First-principles data

crystal	symmetry	case	functional	mean distance to the nearest neighbour [Å]	distance between the film's outermost nuclei [Å]	shortest distance between two atoms [Å]
lithium niobium bismuth oxide Li2NbBiO6	R-3	(11-20) slab, 10.4 Å film	DFT-PBEsol	1.949	9.723	1.770